r2SCAN+U+rVV10 gives K3Na3VCl8 (No. 166) a mean Bader basin volume (K) of 20.6 Å³, a mean Bader basin volume (Na) of 9.3 Å³, a mean Bader basin volume (V) of 11.8 Å³ and a mean Bader basin volume (Cl) of 34.1 Å³.
r2SCAN gives Hf3Re2Zn (No. 123) a mean Bader basin volume (Hf) of 13.7 Å³, a mean Bader basin volume (Re) of 23.1 Å³ and a mean Bader basin volume (Zn) of 19.0 Å³.